[DFT-PBEsol] Zr2Ni2Au [P4/mbm], (100) surface, 10.4 Å film: density of states within about 0.2 eV of the Fermi level = 0.711 states/eV per atom
[LDA (VWN)] tetragonal TaMo2 [P4/mmm, #123], (110) surface plane, t_film = 6.7 Å: density of states within about 0.2 eV of the Fermi level = 1.195 states/eV per atom
[HISS] tetragonal Ti5Zn4Al [P4/mmm, #123]: density of states within about 0.2 eV of the Fermi level = 0.331 states/eV per atom, spin polarisation near the Fermi level = 11.73 %, largest spin moment on one atom = 0.919 μB
[DFT-r2SCAN] trigonal HfTiNbN3 [P3m1, #156], (11-20) surface plane, t_film = 9.3 Å: density of states within about 0.2 eV of the Fermi level = 0.446 states/eV per atom
[DFT-HSE06] rhombohedral Pd2CuSn4 [R-3m, #166], (0001) surface plane, t_film = 9.0 Å: density of states within about 0.2 eV of the Fermi level = 0.507 states/eV per atom
[DFT-r2SCAN] Hf2NbGa, (110) film, about 7 Å thick, with In for the outermost Ga: density of states within about 0.2 eV of the Fermi level = 0.932 states/eV per atom
[r2SCAN+SOC] tetragonal LaRh2P2 [I4/mmm, #139], (100) surface plane, t_film = 6.2 Å: density of states within about 0.2 eV of the Fermi level = 0.738 states/eV per atom
[DFT-r2SCAN] orthorhombic TiMo6 [Fmmm, #69], (100) surface plane, t_film = 7.8 Å: density of states within about 0.2 eV of the Fermi level = 0.927 states/eV per atom
[DFT-PBEsol] PdNi5 [P-62m], (10-10) surface, 11.3 Å film: density of states within about 0.2 eV of the Fermi level = 1.806 states/eV per atom, spin polarisation near the Fermi level = -84.36 %, largest spin moment on one atom = 0.790 μB
[DFT-PBEsol] rhombohedral Sc5C [R-3m, #166]: density of states within about 0.2 eV of the Fermi level = 1.375 states/eV per atom, shear modulus (Hill average) = 32.05 GPa, Young's modulus (Hill average) = 82.75 GPa, elastic constant C11 = 135.4 GPa, elastic constant C12 = 49.81 GPa, elastic constant C13 = 26.49 GPa
[r2SCAN+SOC] B19 VPt, (001) surface plane, t_film = 19.0 Å: density of states within about 0.2 eV of the Fermi level = 1.052 states/eV per atom
[OFR2] tetragonal Au4Ag4Sn [I4/mmm, #139] (remark: doubtful): density of states within about 0.2 eV of the Fermi level = 0.244 states/eV per atom
[DFT-PBEsol] monoclinic Nb4Au [C2/m, #12], (001) surface plane, t_film = 5.4 Å: density of states within about 0.2 eV of the Fermi level = 1.243 states/eV per atom
[DFT-r2SCAN] tetragonal Zr4Ru [I4/m, #87], (101) surface plane, t_film = 12.1 Å: density of states within about 0.2 eV of the Fermi level = 1.008 states/eV per atom
[DFT-PBEsol] hexagonal HfAuAl [P-62m, #189], (10-10) surface plane, t_film = 11.7 Å: density of states within about 0.2 eV of the Fermi level = 0.650 states/eV per atom
[DFT-r2SCAN] orthorhombic TaRu [Cmmm, #65], (100) surface plane, t_film = 12.2 Å: density of states within about 0.2 eV of the Fermi level = 0.889 states/eV per atom
[DFT-PBEsol] orthorhombic IrRh3 [Pmmm, #47], (110) surface plane, t_film = 4.4 Å (remark: doubtful): density of states within about 0.2 eV of the Fermi level = 1.606 states/eV per atom
[DFT-HSE06] hexagonal LaTaSi3 [P6_3/mmc, #194], (11-20) surface plane, t_film = 12.4 Å: density of states within about 0.2 eV of the Fermi level = 0.484 states/eV per atom
[DFT-r2SCAN] monoclinic HfNi2Te3 [C2/m, #12], (110) surface plane, t_film = 11.2 Å: density of states within about 0.2 eV of the Fermi level = 0.550 states/eV per atom
[r2SCAN-L] Sr2PtZn [Amm2], (010) surface, 4.4 Å film (remark: doubtful): density of states within about 0.2 eV of the Fermi level = 0.518 states/eV per atom
[DFT-HSE06] hexagonal Ca6Pd2Ge [P-62m, #189]: density of states within about 0.2 eV of the Fermi level = 0.475 states/eV per atom
[HSE03] orthorhombic Ti3Ir [Immm, #71]: density of states within about 0.2 eV of the Fermi level = 0.850 states/eV per atom, mean Fermi velocity = 3.272 10⁵ m/s
[HSE06+D3(BJ)] LaGeI [P-3m1], sheet, 2 layers (remark: doubtful): density of states within about 0.2 eV of the Fermi level = 0.259 states/eV per atom
[optB88-vdW] Ta8Ni [I4/mmm]: density of states within about 0.2 eV of the Fermi level = 0.874 states/eV per atom
[DFT-HSE06] orthorhombic AgCu9 [Pmmm, #47], (110) surface plane, t_film = 6.3 Å (remark: doubtful): density of states within about 0.2 eV of the Fermi level = 0.218 states/eV per atom
[DFT-r2SCAN] hexagonal Ba3MnN3 [P6_3/m, #176], (0001) surface plane, t_film = 5.4 Å: density of states within about 0.2 eV of the Fermi level = 0.502 states/eV per atom, spin polarisation near the Fermi level = 97.32 %, largest spin moment on one atom = 0.458 μB
[vdW-DF3-opt2] GaSb [I-4m2], (100) surface, 13.6 Å film: density of states within about 0.2 eV of the Fermi level = 0.463 states/eV per atom
[DFT-r2SCAN] hexagonal Mg3IrGa3Ge2 [P-62m, #189], (10-10) surface plane, t_film = 17.7 Å: density of states within about 0.2 eV of the Fermi level = 0.346 states/eV per atom
[r2SCAN+SOC] hexagonal V2W [P6_3/mmc, #194], (10-10) surface plane, t_film = 12.7 Å: density of states within about 0.2 eV of the Fermi level = 0.860 states/eV per atom
[DFT-r2SCAN] tetragonal MoPt3Cu2 [P4/mmm, #123], (101) surface plane, t_film = 8.0 Å: density of states within about 0.2 eV of the Fermi level = 0.678 states/eV per atom
[DFT-PBEsol] tetragonal HfZrSi2 [P4/mmm, #123], (110) surface plane, t_film = 8.0 Å (remark: doubtful): density of states within about 0.2 eV of the Fermi level = 0.330 states/eV per atom
[DFT-r2SCAN] Fe2Co4CGe2, (101)-oriented slab, parent-cubic {111} orientation, thickness of about 12 Å, with replacement of the outermost cobalt by iridium: density of states within about 0.2 eV of the Fermi level = 0.596 states/eV per atom, spin polarisation near the Fermi level = -31.26 %, largest spin moment on one atom = 2.721 μB